Simulation summary

At the HSE06 on r²SCAN+rVV10 geometries level, rock salt Al0.67Sc0.33N with Mg on 12.5% of the cation sites and compensating vacancies on 4.17% of the N sites (stress-free, one quasi-random Al26Sc16Mg6N46 cell) (remark: not checked against measurements) shows a VBO vs. wurtzite phase, anion-site alignment of 0.60 eV and a conduction band minimum relative to that of the wurtzite phase, anion-aligned of 0.25 eV.
At the HSE06 on r²SCAN+rVV10 geometries level, Be-doped rocksalt ZnO with 8.33% of the cation sites substituted (stress-free, one quasi-random Zn44Be4O48 cell) (remark: not checked against measurements) shows a VBO vs. wurtzite phase, anion-site alignment of 0.10 eV and a conduction band minimum relative to that of the wurtzite phase, anion-aligned of 0.20 eV.
At the HSE06 on r²SCAN+rVV10 geometries level, layered hexagonal (held flat) ZnO with Be on 41.7% of the cation sites (stress-free, one quasi-random Zn28Be20O48 cell) (remark: not checked against measurements) shows a VBO vs. wurtzite phase, anion-site alignment of 0.01 eV and a conduction band minimum relative to that of the wurtzite phase, anion-aligned of -0.06 eV.
At the HSE06 on r²SCAN+rVV10 geometries level, In-substituted AlN in the layered hexagonal phase, kept flat, with In at 41.7% cation-site occupancy (stress-free, one quasi-random Al28In20N48 cell) (remark: not checked against measurements) shows a VBO vs. wurtzite phase, anion-site alignment of 0.65 eV and a conduction band minimum relative to that of the wurtzite phase, anion-aligned of 0.18 eV.
At the HSE06 on r²SCAN+rVV10 geometries level, Al-substituted Ga<sub>0.75</sub>Sc<sub>0.25</sub>N in the zinc blende structure, with an Al cation site fraction of 50% (stress-free, one quasi-random Al24Sc12Ga12N48 cell) (remark: not checked against measurements) shows a VBO vs. wurtzite phase, anion-site alignment of -0.14 eV and a conduction band minimum relative to that of the wurtzite phase, anion-aligned of -0.61 eV.
At the HSE06 on r²SCAN+rVV10 geometries level, rock salt AlN with Hf on 4.17% of the cation sites and C on 4.17% of the anion sites (stress-free, one quasi-random Al46Hf2C2N46 cell) (remark: not checked against measurements) shows a VBO vs. wurtzite phase, anion-site alignment of 0.68 eV and a conduction band minimum relative to that of the wurtzite phase, anion-aligned of 0.23 eV.
According to HSE06 on r²SCAN+rVV10 geometries, layered hexagonal (held flat) GaN with Sc on 50% of the cation sites, with the dopants confined to every second basal plane (stress-free, Ga24Sc24N48 cell) (remark: not checked against measurements) has a VBO vs. wurtzite phase, anion-site alignment of 1.18 eV and a conduction band minimum relative to that of the wurtzite phase, anion-aligned of -0.68 eV.
According to HSE06 on r²SCAN+rVV10 geometries, zinc blende AlN with Sb on 25% of the cation sites (stress-free, one quasi-random Al36Sb12N48 cell) (remark: not checked against measurements) has a VBO vs. wurtzite phase, anion-site alignment of -0.12 eV and a conduction band minimum relative to that of the wurtzite phase, anion-aligned of -0.32 eV.
At the HSE06 on r²SCAN+rVV10 geometries level, Ca-doped zincblende Al<sub>0.67</sub>Sc<sub>0.33</sub>N (18.8% cation substitution) with charge-compensating vacancies on 6.25% of the N sites (stress-free, one quasi-random Al23Sc16Ca9N45 cell) (remark: not checked against measurements) shows a VBO vs. wurtzite phase, anion-site alignment of -0.04 eV and a conduction band minimum relative to that of the wurtzite phase, anion-aligned of -0.18 eV.
According to HSE06 on r²SCAN+rVV10 geometries, Gd-substituted GaN in the layered hexagonal phase, kept flat, with Gd at 8.33% cation-site occupancy (stress-free, one quasi-random Ga44Gd4N48 cell) (remark: not checked against measurements; 4f levels left out) has a VBO vs. wurtzite phase, anion-site alignment of 0.61 eV and a conduction band minimum relative to that of the wurtzite phase, anion-aligned of -0.06 eV.
According to HSE06 on r²SCAN+rVV10 geometries, ZB AlN containing 16.7% magnesium and 16.7% titanium (cation basis) (stress-free, one quasi-random Al32Mg8Ti8N48 cell) (remark: not checked against measurements) has a VBO vs. wurtzite phase, anion-site alignment of -0.33 eV and a conduction band minimum relative to that of the wurtzite phase, anion-aligned of -0.12 eV.
At the HSE06 on r²SCAN+rVV10 geometries level, held-flat layered hexagonal AlN with O on the anion sublattice (12.5% of sites) and compensating vacancies on the cation sublattice (4.17% of sites) (stress-free, Al46N42O6 cell) (remark: not checked against measurements) shows a VBO vs. wurtzite phase, anion-site alignment of 0.06 eV and a conduction band minimum relative to that of the wurtzite phase, anion-aligned of 0.36 eV.
According to HSE06 on r²SCAN+rVV10 geometries, B-doped rocksalt AlN with 8.33% of the cation sites substituted (stress-free, one quasi-random Al44B4N48 cell) (remark: not checked against measurements) has a VBO vs. wurtzite phase, anion-site alignment of 0.80 eV and a conduction band minimum relative to that of the wurtzite phase, anion-aligned of -0.17 eV.
At the HSE06 on r²SCAN+rVV10 geometries level, ZB AlN containing 8.33% calcium and 8.33% silicon (cation basis) (stress-free, one quasi-random Al40Ca4Si4N48 cell) (remark: not checked against measurements) shows a VBO vs. wurtzite phase, anion-site alignment of 0.17 eV and a conduction band minimum relative to that of the wurtzite phase, anion-aligned of -0.78 eV.
At the HSE06 on r²SCAN+rVV10 geometries level, Cr-substituted AlN in the zinc blende structure, with a Cr cation site fraction of 4.17% (stress-free, one quasi-random Al46Cr2N48 cell) (remark: not checked against measurements) shows a VBO vs. wurtzite phase, anion-site alignment of 0.15 eV and a conduction band minimum relative to that of the wurtzite phase, anion-aligned of -0.40 eV.
At the HSE06 on r²SCAN+rVV10 geometries level, Y-doped rocksalt AlN with 41.7% of the cation sites substituted (stress-free, one quasi-random Al28Y20N48 cell) (remark: not checked against measurements) shows a VBO vs. wurtzite phase, anion-site alignment of 0.58 eV and a conduction band minimum relative to that of the wurtzite phase, anion-aligned of -0.45 eV.